r2SCAN+U gives monoclinic BaLaMoTcO6 (Pc) a computed Kane energy of the transition across the least direct gap of 0.01 eV, a computed height of the onset of absorption above the band gap of 0.26 eV, a birefringence at 589 nm of 0.113 and a refractive index at 589 nm of 3.65.
r2SCAN gives orthorhombic CoNi2 (Cmcm) a shear modulus of 89 GPa and a Young's modulus of 235 GPa.